r2SCAN meta-GGA run on CoNi₂Sn₄ (C2/m) finished: partial DOS of Co 3d states at EF per eV and Co atom = 0.87, partial DOS of Ni 3d states at EF per eV and Ni atom = 0.46, partial DOS of Sn 5s states at EF per eV and Sn atom = 0.051, partial DOS of Sn 5p states at EF per eV and Sn atom = 0.33
r2SCAN meta-GGA run on Fe₃Rh₂ (P4/mmm) finished: partial DOS of Fe 3d states at EF per eV and Fe atom = 0.63, partial DOS of Rh 4d states at EF per eV and Rh atom = 0.20
r2SCAN meta-GGA run on Y2Pt7Al12 (P-6) finished: partial DOS of Y 4d states at EF per eV and Y atom = 0.38, partial DOS of Pt 5d states at EF per eV and Pt atom = 0.11, partial DOS of Al 3p states at EF per eV and Al atom = 0.15
r2SCAN meta-GGA run on ScMgIrPd (P4mm) finished: partial DOS of Sc 3d states at EF per eV and Sc atom = 0.23, partial DOS of Ir 5d states at EF per eV and Ir atom = 0.17, partial DOS of Pd 4d states at EF per eV and Pd atom = 0.064
r2SCAN meta-GGA run on Sc₆P₂Te₃Se (C2/m) finished: partial DOS of Sc 3d states at EF per eV and Sc atom = 0.69, partial DOS of P 3p states at EF per eV and P atom = 0.044, partial DOS of Te 5s states at EF per eV and Te atom = 0.005, partial DOS of Te 5p states at EF per eV and Te atom = 0.067, partial DOS of Se 4p states at EF per eV and Se atom = 0.029
r2SCAN meta-GGA run on Hf₂AgIn (P4/mmm) finished: partial DOS of Hf 5d states at EF per eV and Hf atom = 1.11, partial DOS of Ag 4d states at EF per eV and Ag atom = 0.082, partial DOS of In 5s states at EF per eV and In atom = 0.019, partial DOS of In 5p states at EF per eV and In atom = 0.17
r2SCAN meta-GGA run on Eu₄PdPt₃ (Pmm2) finished: partial DOS of Eu 5d states at EF per eV and Eu atom = 0.13, partial DOS of Eu 4f states at EF per eV and Eu atom = 2.08, partial DOS of Pd 4d states at EF per eV and Pd atom = 0.10, partial DOS of Pt 5d states at EF per eV and Pt atom = 0.14
r2SCAN meta-GGA run on Y₂Al₂Sn (Cmmm) finished: partial DOS of Y 4d states at EF per eV and Y atom = 0.39, partial DOS of Al 3p states at EF per eV and Al atom = 0.18, partial DOS of Sn 5s states at EF per eV and Sn atom = 0.13, partial DOS of Sn 5p states at EF per eV and Sn atom = 0.21